Calculated properties

With MS2, we obtain for chalcopyrite copper aluminum disulfide (I-42d) a second-order elastic constant C33 of 124 GPa, a second-order elastic constant C44 of 49.8 GPa and a second-order elastic constant C66 of 49.6 GPa.